First-principles data

[DFT (PBEsol)] rhodplumsite (Rh3Pb2S2), r2SCAN lattice parameters and atomic positions: resistivity–mean free path product for transport along a, constant-λ approximation = 20.9 ×10⁻¹⁶ Ω m², (ρ₀λ)_c, constant mean free path = 22.6 ×10⁻¹⁶ Ω m², product of bulk resistivity and electron mean free path ρ0λ (constant λ, conductivity averaged over directions) = 21.4 ×10⁻¹⁶ Ω m²
[r2SCAN meta-GGA] CaBe2Ge2-type SrPd2Sb2, r2SCAN lattice parameters and atomic positions: resistivity–mean free path product for transport along a, constant-λ approximation = 14.5 ×10⁻¹⁶ Ω m², (ρ₀λ)_c, constant mean free path = 45.3 ×10⁻¹⁶ Ω m², product of bulk resistivity and electron mean free path ρ0λ (constant λ, conductivity averaged over directions) = 18.8 ×10⁻¹⁶ Ω m²
[HSE06 hybrid DFT] Ca5Hg3 [#140], r2SCAN lattice parameters and atomic positions: resistivity–mean free path product for transport along a, constant-λ approximation = 24.6 ×10⁻¹⁶ Ω m², (ρ₀λ)_c, constant mean free path = 17.5 ×10⁻¹⁶ Ω m², product of bulk resistivity and electron mean free path ρ0λ (constant λ, conductivity averaged over directions) = 21.6 ×10⁻¹⁶ Ω m²
[r2SCAN meta-GGA] cubic Laves phase Al2La [#227] (remark: not checked against measurements): ρ₀λ product (constant mean free path approximation) = 16.5 ×10⁻¹⁶ Ω m²